Simulation summary

## clean (100) surface of TiN, reaction 4 PC8H18O3* → P2C16H34O5* + PC8H19O3* + PC8H17O3* + H2O* at a full inhibitor layer of octylphosphonic acid (bound by OctPO3H2 → PC8H18O3* + ½ H2; 5.0 per nm²), 1.78 nm² cell
transition-state theory on optB88-vdW//r²SCAN+rVV10 results
remark: r2SCAN+rVV10 missed its lab check on layers' densities and losses; a higher saddle may lie on the way; other bonds change too; the products may lie far above their lowest places; the saddle may be that of another motion; with estimated vibrations
log10 of the reverse rate constant in s⁻¹ at 250 °C: 7.6

## (2×1)-O/W(110) with 1/2 ML of O at 3-fold sites, reaction Hf(NMe2)4 → C8H23HfN4* + H* (by C-H scission, on the surface's metal atoms; Hf(NMe2)4 = tetrakis(dimethylamido)hafnium) at a full inhibitor layer of aniline (bound by aniline → C6H6N* + ½ H2; 3.5 per nm²), 1.70 nm² cell, gas at 10 Pa
transition-state theory on r²SCAN+rVV10 results
remark: not checked against measurements; a product has no bond to the surface, and might desorb; with estimated vibrations
log10 of the reverse rate constant in s⁻¹ at 250 °C: 2.0